Computed values

Q: What does WC give for TlCoCl3 (space group P63/mmc) (spins up-down-up-down)?
A: The net magnetic moment μ is 0.00 μ_B/atom.

Task: estimate the PBEsol result for Co12 Ga3 Ir1 (space group No. 123).
Answer: net magnetic moment μ 0.79 μ_B/atom

Q: What does HSE12 give for Ca1 Co1 Ge2 Ni1 (space group No. 131)?
A: The net magnetic moment μ is 0.34 μ_B/atom.

Task: estimate the BLYP result for Mg1 Mn3 S1 Se1 Te2 (space group No. 8).
Answer: net magnetic moment μ 1.88 μ_B/atom

Q: What does PBEsol+SOC give for PrSCl (space group P4/nmm)?
A: The net magnetic moment μ is 0.65 μ_B/atom.

Task: estimate the HSEsol result for Co4 Ir3 (space group No. 160) (+2% uniaxial strain parallel to [1-100]).
Answer: net magnetic moment μ 1.23 μ_B/atom

Task: estimate the r²SCAN result for Mn2AlB2 MAB phase (space group Cmmm) (+2% uniaxial strain along [001], other dimensions held).
Answer: net magnetic moment μ 0.20 μ_B/atom

Task: estimate the mBEEF result for MnRu5Si4 (space group P4/mmm) (remark: not the ground state).
Answer: net magnetic moment μ 0.38 μ_B/atom

Q: What does mTASK give for C<sub>14</sub>H<sub>12</sub>CoN<sub>2</sub>O<sub>10</sub> (space group No. 2) (P = 2 GPa)?
A: The net magnetic moment μ is 0.08 μ_B/atom.

Task: estimate the TASK result for Li1 Mn1 Ru2 (space group No. 166) (P = 6 GPa).
Answer: net magnetic moment μ 0.00 μ_B/atom

Task: estimate the rSCAN result for N3 Nb1 V1 Zr1 (space group No. 44).
Answer: net magnetic moment μ 0.28 μ_B/atom

Task: estimate the WC+U result for FrCrS2 (space group R-3m) (spins parallel).
Answer: net magnetic moment μ 0.75 μ_B/atom

Task: estimate the SOGGA11 result for Au2 In1 Sm2 (space group No. 65).
Answer: net magnetic moment μ 2.31 μ_B/atom

Q: What does rev-vdW-DF2 give for S2 Se2 V1 Zr1 (space group No. 164) (+1% isotropic strain within the (0001) plane)?
A: The net magnetic moment μ is 0.17 μ_B/atom.

Q: What does HSE06 give for Cu1 Gd1 S1 Te1 (space group No. 166) (under uniaxial strain of +1% in the [0001] direction, other dimensions fixed)?
A: The net magnetic moment μ is 1.75 μ_B/atom.

Task: estimate the PBEsol result for PuF3 (space group P63/mmc) (+0.8% uniaxial strain along [11-20]).
Answer: net magnetic moment μ 1.25 μ_B/atom

Task: estimate the r²SCAN result for ScMnGe (space group P-62m).
Answer: net magnetic moment μ 1.18 μ_B/atom

Task: estimate the rSCAN result for Al2 Co3 (space group No. 123) (+1.5% isotropic strain within the (001) plane).
Answer: net magnetic moment μ 0.53 μ_B/atom

Task: estimate the PBEsol result for Mn2 Ni1 Pd1 Pt2 (space group No. 99).
Answer: net magnetic moment μ 1.29 μ_B/atom

Task: estimate the SCAN+rVV10 result for Bi2 Fe1 O6 (space group No. 58) (P = 20 GPa).
Answer: net magnetic moment μ 0.10 μ_B/atom

Q: What does HSE06 give for Bi1 Cl6 K1 Mn1 (space group No. 149) (ferromagnetic (0001) planes stacked antiferromagnetically)?
A: The net magnetic moment μ is 0.00 μ_B/atom.

Q: What does r²SCAN give for As2 Cd1 Co1 Mg1 O8 (space group No. 1)?
A: The net magnetic moment μ is 0.23 μ_B/atom.

Task: estimate the HSE06 result for C<sub>8</sub>H<sub>28</sub>F<sub>10</sub>N<sub>4</sub>O<sub>2</sub>Ti<sub>2</sub> (space group No. 14) (P = 2.5 GPa) (remark: not the ground state).
Answer: net magnetic moment μ 0.04 μ_B/atom

Task: estimate the r2SCAN+SOC result for cubic SrVO3 (space group Pm-3m) (+6.75% shear strain between [110] and [001]).
Answer: net magnetic moment μ 0.20 μ_B/atom